Calculated properties

Formula	Symmetry	Case	Theory	Remark	Result	measured
tin indium bismuth selenide SnInBiSe	P3m1	-	r2SCAN+D3(BJ)	-	formation energy per atom -0.26 eV atom⁻¹	-
Ca6PtAg	Amm2	-	rev-vdW-DF2	-	volume 32.0 A^3/atom	-
Cd3HgSb4As3P	R3m	-	SOGGA	-	formation energy per atom 0.11 eV atom⁻¹	-
yttrium aluminum nitride YAl$_{3}$N$_{4}$	R3m	-	DFT-PBEsol	-	calculated band-gap energy 2.55 eV	-
RbNaIn2Si2	P4mm	-	optB86b-vdW	-	formation energy per atom 0.04 eV atom⁻¹	-
L12 FePd3	Pm-3m	at 7.5 GPa	DFT-r2SCAN	-	electronic density of states near the Fermi level (within about 0.2 eV) 0.558 states/eV per atom; mean Fermi velocity ⟨v$_{F}$⟩ 4.116 10⁵ m/s; DOS spin polarization near E$_{F}$ -44.51 %; maximum local spin moment 3.543 μB	FePd3 (Cu3Au (L1_2) type, ordered, Pm-3m) at ambient pressure: ordered moment = 3 μB (for Fe, extrapolated to 0 K, neutron diffraction and magnetization)
2H-YCuO$_{2}$	-	2.5 GPa	DFT-PBEsol	without LO-TO splitting	highest Γ-point phonon frequency 747 cm⁻¹	-
indium sulfide InS	Pnnm	-	r2SCANh	doubtful: the result may owe much to the strain of another method's geometry	calculated band-gap energy 2.33 eV	band gap = 2.07 eV (β, orthorhombic, indirect)
Mn2Al3In	Fmmm	-	DFT-HSE06	doubtful	compression modulus 58 GPa	-
magnesium cadmium zinc oxide Mg$_{2}$CdZnO$_{4}$	Cm	(001) in-plane biaxial strain of +1%, no out-of-plane cell relaxation	DFT-PBEsol	-	lowest optical phonon frequency at Γ (imaginary shown as negative) 75.87 cm⁻¹; ε$_{∞}$ (isotropic average) 4.182; long-wavelength index of refraction (isotropic average) 2.045	-
NiCu$_{5}$ intermetallic	P2/m	-	DFT-r2SCAN	-	calculated band-gap energy 0.00 eV	-
silver rhodium sulfide AgRhS$_{2}$	R$\bar{3}$m	-	DFT-HSE06	-	calculated band-gap energy 1.72 eV	-